| formula | system | functional | largest F-Re-O angle [degrees] |
|---|---|---|---|
| gaseous ReOF3⁺ | doublet, cation of: trifluorooxorhenium | ωB97X-D3(BJ) | 121 |